β-Si3N4(0001) with 6.0 NH2 and 6.0 NH per nm², etch step (*N)2(*NH)SiF + H2O(g) → (*N)2SiF(OH)···*NH2 (H2O adding across the Si-N back bond (to *NH); biaxially strained by +4%), 1.62 nm² cell | transition-state theory on r²SCAN+rVV10 (remark: this method missed its lab check on barriers) | log10 of the forward rate per vacant site (s⁻¹) from the gas at a reactant partial pressure of 1 Torr and 25 °C -15.1 | log10 of the forward rate per vacant site (s⁻¹) from the gas at a reactant partial pressure of 1 Torr and 250 °C -8.0 | log10 of the forward rate per vacant site (s⁻¹) from the gas at a reactant partial pressure of 1 Torr and 600 °C -4.1 | log10 k (k in s⁻¹, reaction from the adsorbed state, 25 °C) -12.5 | log10 k (k in s⁻¹, reaction from the adsorbed state, 250 °C) -2.7 | log10 k (k in s⁻¹, reaction from the adsorbed state, 600 °C) 2.5
clean Si(001)-2×1 at an in-plane strain of +3.0%, reaction AsH3(g) → AsH2* + H* (dissociative adsorption) at the two atoms of one dimer (bare Si and bare Si), 2.51 nm² cell | transition-state theory on rev-vdW-DF2//r²SCAN+rVV10 (remark: r2SCAN+rVV10 missed its lab check on barriers) | log10 of the rate in s⁻¹ per unoccupied site for gas-phase reactant at 1 Torr crossing the barrier at 400 °C 4.6 | log10 of the rate in s⁻¹ per unoccupied site for gas-phase reactant at 1 Torr crossing the barrier at 600 °C 4.1 | log10 of the rate in s⁻¹ per unoccupied site for gas-phase reactant at 1 Torr crossing the barrier at 800 °C 3.9 | log10 of the rate in s⁻¹ per unoccupied site for gas-phase reactant at 1 Torr crossing the barrier at 1000 °C 3.8 | log10 of the surface reaction rate constant in s⁻¹, starting from the adsorbed state, at 400 °C 9.4 | log10 of the surface reaction rate constant in s⁻¹, starting from the adsorbed state, at 600 °C 10.1
m-HfO2(-111) fluorinated to 18.3 F per nm², ligand transfer F* + SiCl3(CH3) → Cl* + SiFCl2(CH3), which hands Cl to a top Hf atom (originally bonded to 5 F and 3 O), 1.31 nm² cell | transition-state theory on HSE06-D3(BJ)//r²SCAN+rVV10 (remark: r2SCAN+rVV10 missed its lab check on barriers; the products lie above the transition state; the starting site has a lower form; the surface is metastable, as it has a lower form) | base-10 logarithm of the forward rate per unoccupied site in s⁻¹, from the gas at 1 Torr, 150 °C -7.1 | base-10 logarithm of the forward rate per unoccupied site in s⁻¹, from the gas at 1 Torr, 250 °C -5.7 | base-10 logarithm of the forward rate per unoccupied site in s⁻¹, from the gas at 1 Torr, 350 °C -4.8 | log10 of the surface reaction rate constant in s⁻¹ at 150 °C, from the adsorbed state -2.1 | log10 of the surface reaction rate constant in s⁻¹ at 250 °C, from the adsorbed state 0.4 | log10 of the surface reaction rate constant in s⁻¹ at 350 °C, from the adsorbed state 2.1
H-covered Ge(110) surface, apart from the reacting sites, reaction Si2H6(g) → Si2H5* + H* (dissociative adsorption) at two bonded surface atoms (bare Ge and bare Ge), 1.36 nm² cell | transition-state theory on HSE06-D3(BJ)//r²SCAN+rVV10 with a CCSD(T) cluster correction (remark: r2SCAN+rVV10 missed its lab check on barriers) | log10 of the rate in s⁻¹ per unoccupied site for gas-phase reactant at 1 Torr crossing the barrier at 300 °C -1.5 | log10 of the rate in s⁻¹ per unoccupied site for gas-phase reactant at 1 Torr crossing the barrier at 400 °C -1.0 | log10 of the rate in s⁻¹ per unoccupied site for gas-phase reactant at 1 Torr crossing the barrier at 500 °C -0.6 | log10 of the surface reaction rate constant in s⁻¹, starting from the adsorbed state, at 300 °C 5.0 | log10 of the surface reaction rate constant in s⁻¹, starting from the adsorbed state, at 400 °C 6.0 | log10 of the surface reaction rate constant in s⁻¹, starting from the adsorbed state, at 500 °C 6.8